Computed values

Ru(0001)-(2×2)-O (0.25 ML, hcp sites), reaction MoOCl4 → MoOCl3* + Cl*, in-plane cell area 1.01 nm²; r2SCAN+rVV10 (remark: not checked against measurements); reaction energy from the separated reactants to the adsorbed products, with the surface annealed -4.34 eV
Mo(110) whose terrace holds 5.4 Cl atoms per nm², etch step *MoOCl + *Cl → MoOCl2(g) (the Mo is an adatom, and takes Cl from the terrace), 1.12 nm² slab cell; rev-vdW-DF2//r2SCAN+rVV10 (remark: not checked against measurements; the open-shell product is less sure); reaction energy to the separated products 4.73 eV; reaction energy of the product desorption step 4.57 eV
HCOOH* → COOH* + H* on Rh(111) precovered with 6.0 CO/nm², slab cell with a surface area of 1.01 nm²; optB88-vdW//rev-vdW-DF2 (remark: not checked against measurements); reaction energy E_rxn, non-interacting separate adsorbates -0.31 eV
amorphous SiO₂ surface bearing 4.1 OH groups per nm², reaction O-H* + AlMe2(OiPr) → O-AlMe(OiPr)* + CH4 (AlMe2(OiPr) = isopropoxodimethylaluminium) at a full inhibitor layer of acetic acid (bound by AcOH + OH* → C2H3O2* + H2O; 3.4 per nm²), in-plane cell area 1.45 nm²; ωB97M-V//r2SCAN+rVV10 (remark: not checked against measurements; one patch of a glass that a learned potential made; the slab has a lower form); reaction energy with the products still adsorbed, referenced to the separated reactants -2.64 eV
hydroxylated monoclinic HfO2(-111), with 2.3 terminal OH, 2.3 bridging OH and 2.3 H2O per nm², etch step *Hf + *OH + HBr(g) → *Hf-Br + H2O(g) (HBr turning OH into H2O), 1.31 nm² cell; rev-vdW-DF2//r2SCAN+rVV10 (remark: not checked against measurements); overall reaction energy, separated reactants to separated products -0.45 eV; ΔE from separated reactants to adsorbed products, prior to desorption -1.45 eV; reaction energy of the product desorption step 1.00 eV
clean W(110) surface, reaction Hf(OiPr)4 → C12H27HfO4* + H* (by C-H scission; Hf(OiPr)4 = tetraisopropoxohafnium) at a full inhibitor layer of (dimethylamino)trimethylsilane (bound by SiMe3(NMe2) → SiC5H14N* + ½ H2; 2.0 per nm²), in-plane cell area 1.48 nm²; rev-vdW-DF2//r2SCAN+rVV10 (remark: not checked against measurements; the inhibitors move aside, over an unknown barrier); reaction energy with the products still adsorbed, referenced to the separated reactants -0.03 eV
bare Cu(100), etch step HBr(g) → Br (on 4 Cu) + H (on 2 Cu) (HBr breaking its H-Br bond), 1.01 nm² cell; rev-vdW-DF2//r2SCAN+rVV10 (remark: not checked against measurements); reaction energy from the separated reactants to the product -1.69 eV
reaction Ta(N(CH3)2)(NH)* → Ta(N(CH3)2)* + NH* on N-terminated ε-TaN(10-11); optB88-vdW//rev-vdW-DF2 (remark: this method puts whole depositions too far uphill); reaction energy E_rxn, non-interacting separate adsorbates 0.32 eV
splitting of surface-bound BC into surface-bound B and C atoms on (211)-oriented iridium; RPBE//rev-vdW-DF2 (remark: not checked against measurements); reaction energy E_rxn, non-interacting separate adsorbates -0.33 eV